{"compound": "wurtzite GaN", "system": "Ca–Fe complex (Ca_Ga–Fe_Ga), charge -1, spin 5/2, about Cs symmetry, nucleus: Fe with 4 N at 1.89 to 2.00 Å, part of the defect and with the most spin", "method": "r2SCAN on HSE06 geometries", "remark": "transition-metal guests' couplings missed their lab check; the orbital term is left out, and may be large", "isotropic ⁵⁷Fe hyperfine coupling a [MHz]": -10.7, "axial ⁵⁷Fe hyperfine coupling b (A∥ = a + 2b) [MHz]": -0.31}
{"compound": "diamond cubic Si", "space_group": "Fd-3m", "system": "Au–Fe complex (Au_Si–Feᵢ), charge 0, spin 3/2, about Cs symmetry, nucleus: Fe with 9 Si at 2.40 to 2.91 Å and 1 Au at 2.56 Å, part of the defect and with the most spin", "method": "r2SCAN on HSE06 geometries", "remark": "transition-metal guests' couplings missed their lab check; the orbital term is left out, and may be large", "isotropic ⁵⁷Fe hyperfine coupling a [MHz]": 0.18, "axial ⁵⁷Fe hyperfine coupling b (A∥ = a + 2b) [MHz]": 1.48}
{"compound": "monoclinic ZrO₂", "system": "substitutional Fe on the Zr site (Fe_Zr), charge -2, spin 2, about C1 symmetry, nucleus: Fe with 6 O at 2.09 to 2.34 Å, part of the defect and with the most spin", "method": "PBEsol on HSE06 geometries", "remark": "transition-metal guests' couplings missed their lab check; the orbital term is left out, and may be large", "isotropic ⁵⁷Fe hyperfine coupling a [MHz]": -18.5, "axial ⁵⁷Fe hyperfine coupling b (A∥ = a + 2b) [MHz]": 5.22}
{"compound": "beta-Ga2O3", "space_group": "C2/m", "system": "Fe on Ga's site next to Hf on Ga's site, charge +1, spin 5/2, on the Ga site with 6 O at a mean 2.00 Å and the Ga site with 6 O at a mean 2.00 Å, about C1 symmetry, nucleus: Fe with 6 O at 1.92 to 2.18 Å, part of the defect and with the most spin", "method": "r2SCAN on HSE06 geometries", "remark": "transition-metal guests' couplings missed their lab check; the orbital term is left out, and may be large", "isotropic ⁵⁷Fe hyperfine coupling a [MHz]": -16.7, "axial ⁵⁷Fe hyperfine coupling b (A∥ = a + 2b) [MHz]": 0.12}